Calculations on the decomposition of surface-bound CH2CO to surface-bound CH2C and oxygen adatom on Ru(10-11) with harmonic transition-state theory on r2SCAN+rVV10//rev-vdW-DF2 (remark: the same calculation in rev-vdW-DF2 missed its lab check on barriers) yield a log10 of the forward rate constant in s⁻¹ (200 °C) of 4.8, a log10 of the forward rate constant in s⁻¹ (300 °C) of 6.3, a log10 of the forward rate constant in s⁻¹ (400 °C) of 7.3, a log10 of the backward rate constant in s⁻¹ (300 °C, per site at unit coverages) of -2.6 and a log10 of the reaction probability per collision from the gas (300 °C) of 0.0.
Calculations on the decomposition SiHCl3* → SiCl3* + H* over Si-terminated IrSi(011), indexed with b < a < c with harmonic transition-state theory on RPBE//rev-vdW-DF2 (remark: the reactant is unbound in this method, so this means little) yield a log10 of the forward rate constant in s⁻¹ (200 °C) of 10.5, a log10 of the forward rate constant in s⁻¹ (300 °C) of 10.8 and a log10 of the forward rate constant in s⁻¹ (400 °C) of 11.0.
Calculations on the decomposition of the AlCl adsorbate to Al and Cl adatoms on molybdenum (111) with harmonic transition-state theory on optB88-vdW//rev-vdW-DF2 (remark: the same calculation in rev-vdW-DF2 missed its lab check on barriers) yield a log10 of the forward rate constant in s⁻¹ (200 °C) of 11.5, a log10 of the forward rate constant in s⁻¹ (300 °C) of 11.7, a log10 of the forward rate constant in s⁻¹ (400 °C) of 11.8, a log10 of the backward rate constant in s⁻¹ (300 °C, per site at unit coverages) of 8.4 and a log10 of the reaction probability per collision from the gas (300 °C) of 0.0.
Calculations on the reaction Al(dmap)I2* → AlI2* + dmap* on Al-terminated θ-CuAl2(001) (dmap: 1-dimethylamino-2-propoxide) with harmonic transition-state theory on optB88-vdW//rev-vdW-DF2 (remark: the same calculation in rev-vdW-DF2 missed its lab check on barriers; DFT didn't follow the whole path) yield a log10 of the forward rate constant in s⁻¹ (200 °C) of 1.0, a log10 of the forward rate constant in s⁻¹ (300 °C) of 3.2, a log10 of the forward rate constant in s⁻¹ (400 °C) of 4.7, a log10 of the backward rate constant in s⁻¹ (300 °C, per site at unit coverages) of 3.9 and a log10 of the reaction probability per collision from the gas (300 °C) of 0.0.
With harmonic transition-state theory on optB88-vdW//rev-vdW-DF2, we obtain for loss of one H atom from adsorbed HN(CH3)2 to the surface, forming N(CH3)2* and H*, on Si-terminated NbSi2(10-12) (remark: the same calculation in rev-vdW-DF2 missed its lab check on barriers) a log10 of the forward rate constant in s⁻¹ (200 °C) of 5.4, a log10 of the forward rate constant in s⁻¹ (300 °C) of 6.7, a log10 of the forward rate constant in s⁻¹ (400 °C) of 7.6, a log10 of the backward rate constant in s⁻¹ (300 °C, per site at unit coverages) of 1.2 and a log10 of the reaction probability per collision from the gas (300 °C) of -0.6.
With harmonic transition-state theory on optB88-vdW//rev-vdW-DF2, we obtain for O2_ad → 2 O_ad on Rh(211) (remark: the same calculation in rev-vdW-DF2 missed its lab check on barriers; it probably has a faster way to split) a log10 of the forward rate constant in s⁻¹ (200 °C) of 11.1, a log10 of the forward rate constant in s⁻¹ (300 °C) of 11.4, a log10 of the forward rate constant in s⁻¹ (400 °C) of 11.7, a log10 of the backward rate constant in s⁻¹ (300 °C, per site at unit coverages) of -10.1 and a log10 of the reaction probability per collision from the gas (300 °C) of 0.0.
Calculations on the reaction Mo((CH3)3CNH)((CH3)3CN)(NH2)* + H* → Mo((CH3)3CN)(NH2)* + (CH3)3CNH2* on Mo/N-terminated β-Mo2N(001) with harmonic transition-state theory on optB88-vdW//rev-vdW-DF2 (remark: the same calculation in rev-vdW-DF2 missed its lab check on barriers; the program warned about an electronic state; the saddle is only one stage's, and another may be higher; DFT didn't follow the whole path) yield a log10 of the forward rate constant in s⁻¹ (200 °C, per site at unit coverages) of -9.0, a log10 of the forward rate constant in s⁻¹ (300 °C, per site at unit coverages) of -5.1, a log10 of the forward rate constant in s⁻¹ (400 °C, per site at unit coverages) of -2.3 and a log10 of the backward rate constant in s⁻¹ (300 °C, per site at unit coverages) of -4.0.
With harmonic transition-state theory on optB88-vdW//rev-vdW-DF2, we obtain for the reaction Mo(CO)* → Mo* + CO* on Si-terminated hexagonal MoSi2(10-11) (remark: the same calculation in rev-vdW-DF2 missed its lab check on barriers; an earlier saddle may be higher) a log10 of the forward rate constant in s⁻¹ (200 °C) of -1.2, a log10 of the forward rate constant in s⁻¹ (300 °C) of 1.2, a log10 of the forward rate constant in s⁻¹ (400 °C) of 2.9 and a log10 of the backward rate constant in s⁻¹ (300 °C, per site at unit coverages) of 3.1.
With harmonic transition-state theory on RPBE//rev-vdW-DF2, we obtain for the splitting of the cyclic adsorbate CH2CHCHCHCHCH into adsorbed C6H6 and one hydrogen adatom on the (111) face of iridium a log10 of the forward rate constant in s⁻¹ (200 °C) of 8.1, a log10 of the forward rate constant in s⁻¹ (300 °C) of 9.0, a log10 of the forward rate constant in s⁻¹ (400 °C) of 9.6 and a log10 of the backward rate constant in s⁻¹ (300 °C, per site at unit coverages) of 5.1.
Calculations on the reaction TiCpCl3* + AlCl2* → TiCpCl2* + AlCl3* on Al-terminated Al3Ti(110) with harmonic transition-state theory on rev-vdW-DF2 (remark: this method missed its lab check on barriers; the path may rise further; only an estimate, as no saddle converged) yield a log10 of the forward rate constant in s⁻¹ (200 °C, per site at unit coverages) of 10.9, a log10 of the forward rate constant in s⁻¹ (300 °C, per site at unit coverages) of 11.1, a log10 of the forward rate constant in s⁻¹ (400 °C, per site at unit coverages) of 11.3 and a log10 of the backward rate constant in s⁻¹ (300 °C, per site at unit coverages) of 3.2.
Calculations on iodine transfer to the surface (TiI4* → TiI3* + I*) on Si-terminated C54-TiSi2(111) with an initial Cl adatom density of 10.3 nm⁻² (supercell area of 1.36 nm²) with harmonic transition-state theory on optB88-vdW//rev-vdW-DF2 (remark: the same calculation in rev-vdW-DF2 missed its lab check on clean surfaces' barriers; the surface itself rearranges; the layer rearranges into a lower form than its reference; it may split as it lands; the layer has a lower arrangement that the search missed; counts from the reactant's rearranged layer; the top may be too high, as its layer is in a higher form than the reactant's; may include a further rebuilding of the surface; may be too fast, as any rise to the separated fragments isn't counted) yield a log10 of the forward rate constant in s⁻¹ (200 °C) of -2.5, a log10 of the forward rate constant in s⁻¹ (300 °C) of 0.1 and a log10 of the forward rate constant in s⁻¹ (400 °C) of 1.9.
With harmonic transition-state theory on r2SCAN+rVV10//rev-vdW-DF2, we obtain for loss of one H atom from adsorbed CH2C(CH)N to the surface, forming CHC(CH)N* and H*, on Si-terminated CoSi2(111) (remark: the same calculation in rev-vdW-DF2 missed its lab check on barriers) a log10 of the forward rate constant in s⁻¹ (200 °C) of 4.7, a log10 of the forward rate constant in s⁻¹ (300 °C) of 6.2, a log10 of the forward rate constant in s⁻¹ (400 °C) of 7.3 and a log10 of the backward rate constant in s⁻¹ (300 °C, per site at unit coverages) of 8.7.